DFT results

Within r2SCAN, ScTaRu [Pmmm, orthorhombic] is found to have an E_form of -0.34 eV per atom.
Within LDA, BaNiBr6 [R-3m] is found to have an E_form of -1.41 eV per atom.
Within MACE-MPA-0+D3(BJ) (machine-learned potential), GeBiTe3 [R-3, rhombohedral] is found to have an E_form of -0.16 eV per atom.
BaSrSbBr [R3m] was studied in r2SCAN+rVV10+SOC, where its E_form equals -1.82 eV per atom.
Al7NP6 [R3m, rhombohedral] was studied in MACE-MPA-0 (machine-learned potential), where its E_form equals -0.62 eV per atom.
MgCd3STe3 [R3m, rhombohedral] was studied in r2SCAN, where its E_form equals -0.71 eV per atom.
MnCdZn2 [I4/mmm] was studied in r2SCAN, where its E_form equals 0.04 eV per atom.
ZrNi2Hg3 [P6/mmm, hexagonal] was studied in HSE06 (remark: doubtful: it includes the strain energy of another functional's geometry), where its E_form equals 0.23 eV per atom.